the InAlPBi(112̄0) surface (R3m) (6.5 Å film) was studied in GGA-PBEsol, where its surface energy equals 0.55 J m-2.
the NaCl-type CdS(001) surface (16.2 Å film) was studied in PET-OMat-S (machine-learned potential), where its surface energy equals 0.27 J m-2.